Calculated properties

Formula & Space group & Case & Method & Result \\
\hline
vanadyl arsenate & P$\bar{1}$, triclinic & biaxially strained by +3% in the (001) plane & GLLB-SC & computed smallest direct gap 2.756 eV \\
HgZnS2 & P2 & -2.4% uniaxial strain along [001] & PBEsol & volume 19.7 Å³ per atom \\
Mg$_5$Eu$_9$Ni$_4$ & P4/mmm, tetragonal & - & PBE+U & net magnetic moment 3.67 μB per atom \\
WNbO4 & Cmmm & - & PET-MAD-S 1.6 (machine-learned potential) & lowest optical phonon at the zone centre (negative if imaginary) 105.9 cm⁻¹ \\